DFT results

- RuPt4Cu2Al (space group P4/mmm), neutral aluminum-on-copper antisite defect (next to 4 Al and 8 Pt), vs. pure elements, 32 atoms/cell: MACE-MPA-0 (machine-learned potential) formation energy E_f -1.81 eV
- Ca5Sn2Sb (space group Fmmm), lead substitutional on tin, substitution level 1/8: rev-vdW-DF2 density of states within about 0.4 eV of the Fermi energy 0.345 states/eV per atom
- Rh2As2TeSe (space group P21): PBEsol (remark: doubtful) average ε_∞ 23.60, static refractive index n(0) averaged over directions 4.858
- MgScS2 (space group R-3m): optB86b-vdW density of states within about 0.4 eV of the Fermi energy 0.452 states/eV per atom